Simulation summary

We ran PBEsol on the (100) surface of Ca2Hf3O8 in C2/m (10.5 Å film) (remark: doubtful: two programs disagree under PBEsol) and found that its electron affinity is 1.05 eV.
When monoclinic Zr<sub>2</sub>NiS<sub>4</sub> (0 1 0) in #8 (3.6 Å slab) is calculated with PBEsol, the electron affinity is 4.47 eV.